DFT results

Q: What does HSE give for a neutral Fe vacancy defect (v_Fe) in ScRuFe2C (P4/mmm) (30 atoms/cell)?
A: The N(E) within ~0.4 eV of EF is 0.395 states/eV per atom, the spin polarization around the Fermi energy is -24.76 %, the total spin magnetic moment of the cell is 24.72 Bohr magnetons and the largest local magnetic moment (spin contribution) is 2.820 Bohr magnetons.

Task: estimate the TM result for YAu5 (F-43m).
Answer: N(E) within ~0.4 eV of EF 0.488 states/eV per atom

Q: What does r²SCAN give for Ag-site Au (Au_Ag) in LaPd4Ag2 (I4/mmm) (site fraction 1/8)?
A: The N(E) within ~0.4 eV of EF is 0.366 states/eV per atom.

Task: estimate the r²SCAN result for Ta3V2C5 (C2/m).
Answer: N(E) within ~0.4 eV of EF 0.352 states/eV per atom

Q: What does r2SCAN+SOC give for Sc4IrCu2Zn (R-3m)?
A: The N(E) within ~0.4 eV of EF is 0.620 states/eV per atom.

Q: What does r²SCAN give for Sc-site Zr (Zr_Sc) in ScRhAu2 (P4/mmm) (site fraction 1/8)?
A: The N(E) within ~0.4 eV of EF is 0.229 states/eV per atom.

Q: What does r²SCAN give for a neutral Ge vacancy defect (v_Ge) (9-fold site) in LaRh6Ge4 (P-6m2) (33 atoms/cell)?
A: The N(E) within ~0.4 eV of EF is 0.525 states/eV per atom.

Task: estimate the r²SCAN result for Hf-site Zr (Zr_Hf) in Hf2TaNbGe2 (Immm) (site fraction 1/10).
Answer: N(E) within ~0.4 eV of EF 0.443 states/eV per atom

Q: What does BEEF-vdW give for Sc-site Hf (Hf_Sc) (site 2 of 3) in Sc5SeS5 (P-1) (site fraction 1/15)?
A: The N(E) within ~0.4 eV of EF is 0.412 states/eV per atom.

Q: What does r2SCAN+D3(BJ) give for Mg7Sb (P-6m2) (remark: doubtful)?
A: The N(E) within ~0.4 eV of EF is 0.395 states/eV per atom.

Q: What does rVV10 give for S-site P (P_S) (next to 2 Hf and 1 V) in Hf2ZrVS8 (P2/m) (site fraction 1/16)?
A: The N(E) within ~0.4 eV of EF is 0.195 states/eV per atom, the spin polarization around the Fermi energy is 61.60 %, the total spin magnetic moment of the cell is 1 Bohr magnetons and the largest local magnetic moment (spin contribution) is 0.962 Bohr magnetons.

Q: What does r²SCAN give for B2 CoAl?
A: The N(E) within ~0.4 eV of EF is 0.447 states/eV per atom.

Task: estimate the r²SCAN result for BaAg2BiAs (P4/nmm).
Answer: N(E) within ~0.4 eV of EF 0.254 states/eV per atom

Task: estimate the r2SCAN+SOC result for neutral vanadium on the W site in VW (Fd-3m) (32 atoms/cell).
Answer: N(E) within ~0.4 eV of EF 1.023 states/eV per atom

Task: estimate the HSEsol result for Ti-site Zr (Zr_Ti) (site 2 of 2) in Ti8GaC4 (I4/m) (4.17% Zr-doped).
Answer: N(E) within ~0.4 eV of EF 0.392 states/eV per atom

Task: estimate the HSE result for Co-site Ga (Ga_Co) (next to 12 Co) in Co7Al (Fm-3m) (site fraction 1/28).
Answer: N(E) within ~0.4 eV of EF 0.269 states/eV per atom, spin polarization around the Fermi energy -10.17 % and largest local magnetic moment (spin contribution) 1.789 Bohr magnetons

Task: estimate the WC result for neutral Zr on the Cu site (Zr_Cu) in ZrRh2Cu (Fm-3m) (32 atoms/cell).
Answer: N(E) within ~0.4 eV of EF 0.487 states/eV per atom

Task: estimate the r²SCAN result for Zn substituting for Ge (site 1 of 3) in La2Cu4Ge3As (P4mm) (1 in 9).
Answer: N(E) within ~0.4 eV of EF 0.280 states/eV per atom

Q: What does EV93 give for vanadium-site Nb (Nb_V) in VFe4Au (F-43m) (site fraction 1/4) (remark: doubtful)?
A: The N(E) within ~0.4 eV of EF is 0.691 states/eV per atom, the spin polarization around the Fermi energy is -16.27 %, the total spin magnetic moment of the cell is 25.53 Bohr magnetons and the largest local magnetic moment (spin contribution) is 2.016 Bohr magnetons.

Q: What does r2SCAN+D3(BJ) give for Sn-site Au (Au_Sn) in Ti3Sn (Pm-3m) (site fraction 1/8)?
A: The N(E) within ~0.4 eV of EF is 1.312 states/eV per atom.

Q: What does GGA-PBEsol give for LaScPd6 (P4/mmm)?
A: The N(E) within ~0.4 eV of EF is 0.543 states/eV per atom.

Task: estimate the AM05 result for MnFe2CuTe4 (P-42m) (remark: not the ground state).
Answer: N(E) within ~0.4 eV of EF 0.952 states/eV per atom, spin polarization around the Fermi energy -27.58 % and largest local magnetic moment (spin contribution) 2.389 Bohr magnetons

Q: What does BEEF-vdW give for HfMoN (P4/nmm)?
A: The N(E) within ~0.4 eV of EF is 0.409 states/eV per atom.

Q: What does SOGGA give for Al-site Zn (Zn_Al) in Hf2Cr3Al (R-3m) (site fraction 1/4)?
A: The N(E) within ~0.4 eV of EF is 1.085 states/eV per atom.